Simulation summary

Formula	Symmetry	Case	Method	Remark	Isotropic HFCC for ¹³C [MHz]	Dipolar ¹³C hyperfine coupling constant T (A∥ = a<sub>iso</sub> + 2T) [MHz]
4H-SiC	P63mc	Ca on Si's site, 4H polytype, charge 0, spin 1, on the quasi-cubic site of Si, about Cs symmetry, nucleus: C with 4 Si at 1.87 to 1.90 Å, 2.76 Å from the atom with the most spin, mean of 2 alike	r2SCAN on HSE06 geometries	in a test radical the isotropic part was over 25% off the all-electron value	10.0	3.57